(011) NiIn(BO3)2 surface (P-1), O-terminated, with O and NiInB2O2 beneath / r2SCAN+U / local magnetic moment of the topmost Ni atoms: 1.17 Bohr magnetons
(101) ZnCoPdO4 surface (Imma), terminated by half a layer of Co, with Zn beneath / r2SCAN / local magnetic moment of the topmost Pd atoms: 0.15 Bohr magnetons
(001) CrMnAs surface (P4/nmm), Mn-terminated, with As beneath / r2SCAN / local magnetic moment of the topmost Mn atoms: 4.20 Bohr magnetons / local magnetic moment of the topmost Cr atoms: 3.13 Bohr magnetons
(02-21) Ba4RhO6 surface (R-3c), terminated by half a layer of Ba2Rh, with O beneath / r2SCAN / local magnetic moment of the topmost Rh atoms: 0.01 Bohr magnetons
(010) VCrB3 surface (Cmcm), Cr-terminated, with B beneath / r2SCAN / local magnetic moment of the topmost Cr atoms: 2.48 Bohr magnetons
(10-10) CaMn2P2 surface (P-3m1), MnP-terminated, with Ca beneath / r2SCAN / local magnetic moment of the topmost Mn atoms: 3.99 Bohr magnetons
(10-1) Ca2FeSbO6 surface (P2_1/c), terminated by 2 O, with O beneath / r2SCAN+U / local magnetic moment of the topmost Fe atoms: 3.68 Bohr magnetons
(001) Cu3FeS4 surface (I-42m), terminated by half a layer of Cu, with 2 S beneath / r2SCAN / local magnetic moment of the topmost Fe atoms: 3.10 Bohr magnetons